Simulation summary

Formula & System & Functional & Remark & Result \\
\hline
AlH(CH$_{3}$)$_{2}$F* → Al(CH$_{3}$)$_{2}$F* + H* on F-precovered, Al-terminated RuAl(100) (13.0 F/nm²) & slab area 1.07 × 10⁻¹⁴ cm² per cell & optB88-vdW//rev-vdW-DF2 & this method puts whole depositions too far uphill; the surface itself rearranges; the layer rearranges into a higher form than its reference, and a lower one may exist; an adsorbed state may be short-lived & ΔE$_{rxn}$ (species adsorbed separately) 0.53 eV \\
a-SiCN:H (39 at.% H, Si$_{36}$N$_{22}$C$_{28}$H$_{54}$) & reaction Si-N + CH3OH → Si-OCH3 + H-N of one molecule with one Si-N bond, at one 1.77 Å bond chosen for its low-energy transition state, attacked Si coordinated by 2 N and 2 C, leaving N by 1 H and 2 Si at 116° and 118° to that bond & PBE0-D3(BJ) on r2SCAN+rVV10 geometries & the same calculation in r2SCAN+rVV10 missed its lab check on reaction energies; the glass is a bond-switching model; the attacked bond doesn't fully break & product-state energy with the free molecule plus empty glass as the zero of energy (negative = more stable) -0.78 eV \\